Calculated properties

gaseous Sn(OMe)2⁻, doublet, anion of: dimethoxotin; ωB97X-D3(BJ); Hirshfeld charge on the Sn atom: -0.10 e; Hirshfeld charge on each methoxo ligand: -0.45 e; Hirshfeld spin population on the Sn atom: 0.87; Hirshfeld spin population on each methoxo ligand: 0.07
gaseous SnF2(OH)⁺, singlet, cation of: difluoro(hydroxo)tin; ωB97X-D3(BJ); Hirshfeld charge on the Sn atom: 1.31 e; Hirshfeld charge on each F atom: -0.15 e; Hirshfeld charge on the hydroxo ligand: 0.01 e
gaseous SnF3(OH), name: trifluoro(hydroxo)tin; ωB97X-D3(BJ); Hirshfeld charge on the Sn atom: 0.94 e; Hirshfeld charge on each F atom: -0.26 e; Hirshfeld charge on the hydroxo ligand: -0.15 e
gaseous Sn(CF3)⁺, singlet, cation of: (trifluoromethyl)tin; ωB97X-D3(BJ); Hirshfeld charge on the Sn atom: 1.07 e; Hirshfeld charge on the trifluoromethyl ligand: -0.07 e
gaseous SnH3(tBu)⁺, doublet, cation of: (tert-butyl)trihydridotin; ωB97X-D3(BJ); Hirshfeld charge on the Sn atom: 0.60 e; Hirshfeld charge on each lone H on the central Sn: -0.03 e; Hirshfeld charge on the tert-butyl ligand: 0.49 e; Hirshfeld spin population on the Sn atom: 0.23; Hirshfeld spin population on each lone H on the central Sn: 0.02; Hirshfeld spin population on the tert-butyl ligand: 0.71
gaseous Sn(SH)2⁺, doublet, cation of: bis(sulfanyl)tin; ωB97X-D3(BJ); Hirshfeld charge on the Sn atom: 0.72 e; Hirshfeld charge on each sulfanyl ligand: 0.14 e; Hirshfeld spin population on the Sn atom: 0.54; Hirshfeld spin population on each sulfanyl ligand: 0.23
gaseous SnCl3(acac)⁻, doublet, anion of: (acetylacetonato)trichlorotin; ωB97X-D3(BJ); Hirshfeld charge on the Sn atom: 0.41 e; least positive Hirshfeld charge on one Cl atom: -0.37 e; most positive Hirshfeld charge on one Cl atom: -0.36 e; Hirshfeld charge on the acetylacetonato ligand: -0.32 e; Hirshfeld spin population on the Sn atom: 0.48; lowest Hirshfeld spin population on one Cl atom: 0.13
gaseous SnF(OH)⁻, doublet, anion of: fluoro(hydroxo)tin; ωB97X-D3(BJ); Hirshfeld charge on the Sn atom: -0.20 e; Hirshfeld charge on the F atom: -0.42 e; Hirshfeld charge on the hydroxo ligand: -0.38 e; Hirshfeld spin population on the Sn atom: 0.90; Hirshfeld spin population on the F atom: 0.04; Hirshfeld spin population on the hydroxo ligand: 0.06